DFT results

1. manganese monoselenide [Cmcm, no. 63]: LDA (remark: not the ground state) density of states N(E) averaged over approximately EF ± 0.4 eV 0.646 states/eV per atom, spin polarisation of the electronic states near the Fermi level -2.49 %, maximum site-projected spin moment 4.271 μ_B
2. ordered ZnS0.75Te0.25 [Pm, no. 6]: PBEsol ΔHf -0.67 eV/atom
3. ordered AlP0.5As0.5 [R3m, no. 160]: evGW0@r²SCAN calculated direct band gap 3.165 eV
4. titanium chromium niobium oxide (TiCr2NbO8) [C222, no. 21]: PBEsol ΔHf -2.47 eV/atom
5. TiNi2Al intermetallic [Fm-3m, no. 225]: r²SCAN+SOC density of states N(E) averaged over approximately EF ± 0.2 eV 0.806 states/eV per atom
6. tantalum ruthenium germanide (Ta5RuGe2) [P-4m2, no. 115]: PBEsol compression modulus 219 GPa
7. AsS2 [C2/m]: GLLB-SC hole conductivity effective mass (directional harmonic mean) 0.445 mₑ
8. Pb4SnSe2Te3 [R-3m], +2.25% biaxial strain in the (0001) plane, other dimensions held: GW (G0W0 from r²SCAN) calculated VBM–CBM gap 0.63 eV
9. Mg2VO3 [Immm]: PBEsol Debye temperature ΘD from the average sound velocity 820.8 K
10. Ni6Al5Ga intermetallic [Cmmm, no. 65]: r2SCAN density of states N(E) averaged over approximately EF ± 0.4 eV 0.435 states/eV per atom
11. ordered Cs0.5Rb1.5MnSb2 [Amm2, no. 38]: HSE06 net magnetization 0.80 μB/atom
12. CaAu4Bi4 [I4/m]: PBEsol compression modulus 56 GPa